Crystal; Space group; Theory; Result
rhombohedral ZnIn2SnO6; R3; r²SCAN; volume 12.0 Å3/atom
hexagonal IrZn; P-6m2; PBEsol; "density 15.64 g cm⁻³; energy relative to the most stable decomposition products 15 meV atom⁻¹; Fermi-level density of states 0.51 per eV per atom"
monoclinic CsKIn2F6; Pc; r2SCAN+rVV10; "STH binding energy 1.58 eV; energy of the self-trapped hole level above the valence band maximum 3.16 eV"
trigonal LaTa3W2MoS12; P3; HSE06; calculated band-gap energy 0.55 eV